Computed values

With r2SCAN+U (on a learned potential's structures, which DFT didn't relax again where its forces were small, with any size correction from that potential's own relaxations), we obtain for strontium nickel tungstate (I4/m) (ion: Li, by: interstitial, directions: 1) an interstitial Li migration barrier along the lowest-energy path of 0.279 eV.
With r2SCAN (on a learned potential's structures, which DFT didn't relax again where its forces were small, with any size correction from that potential's own relaxations), we obtain for BeAlSiO4(OH) (P2_1/c) (ion: Li, by: interstitial, directions: 1) an interstitial Li migration barrier along the lowest-energy path of 0.55 eV.
Calculations on BaHf(BO3)2 (R-3c) (ion: Li, by: interstitial, directions: 1) with r2SCAN (on a learned potential's structures, which DFT didn't relax again where its forces were small, with any size correction from that potential's own relaxations) yield an interstitial Li migration barrier along the lowest-energy path of 0.47 eV.
With r2SCAN (on a learned potential's structures, which DFT didn't relax again where its forces were small, with any size correction from that potential's own relaxations), we obtain for Li2ZrTeO6 (R3) (ion: Li, by: interstitial, directions: 1) an interstitial Li migration barrier along the lowest-energy path of 0.87 eV.
With r2SCAN+U (on a learned potential's structures, which DFT didn't relax again where its forces were small, with any size correction from that potential's own relaxations), we obtain for Sr3TiVO7 (I4mm) (ion: Li, by: interstitial, directions: 1) an interstitial Li migration barrier along the lowest-energy path of 1.02 eV.